Calculated properties

SrPbZr2O6 (Pmm2, orthorhombic) by PBEsol → heat of formation -3.12 eV per atom
ScSbSe2Te (R3m, rhombohedral) by PBE+D3(BJ) → heat of formation -0.92 eV per atom